DFT results

At the DFT (r2SCAN) level, a Vac(Ga)-Sn(Ga) pair in gallium arsenide (GaAs) (charge -2, atom: As with 3 Ga at 2.41 to 2.43 Å, 2.2 Å from the defect) shows a QTAIM atomic charge of As in the ground state of -0.52 e and a Bader charge difference Δq of As (defective minus pristine crystal) of 0.15 e.